compound  space group  system  functional  remark  result
tetragonal LiLaTi<sub>2</sub>O<sub>6</sub>  I-42m, no. 121  -  HSE  -  calculated bandgap energy 3.51 eV
rhombohedral MgInAlO<sub>4</sub>  R3m, no. 160  -  GGA-PBEsol  without LO-TO splitting  highest optical phonon frequency at Γ 701 cm-1
trigonal Cu<sub>2</sub>ScGaO<sub>4</sub>  P-3m1, no. 164  -  LDA  -  volume 11.5 Å^3/atom
hexagonal Li<sub>2</sub>SeO  P6<sub>3</sub>mc, no. 186  with the lattice vectors of Li<sub>2</sub>SO  LDA  -  mean nearest-neighbour (NN) spacing 2.061 Å; average Se-site bond length (first coordination sphere) 1.921 Å
SnGeO2  Cmc21  -  GLLB-SC  -  calculated bandgap energy 2.74 eV
orthorhombic Hf<sub>2</sub>ZrNbO<sub>8</sub>  Pmm2, no. 25  (001) biaxial strain, ε = +1.5%  GGA-PBEsol  doubtful  density of states within about 0.4 eV of the Fermi energy 0.253 states/eV per atom
orthorhombic Ag<sub>3</sub>AuCu<sub>2</sub>Sn<sub>2</sub>  Amm2, no. 38  (001) biaxial strain, ε = -2.25%  rSCAN  -  density of states within about 0.2 eV of the Fermi energy 0.251 states/eV per atom; mean in-plane normal stress in the tension-positive convention -2.316 GPa
orthorhombic HfZrN  Cmmm, no. 65  (100) biaxial strain, ε = -3.6%  SevenNet-l3i5 (machine-learned potential)  -  volume 15.3 Å^3/atom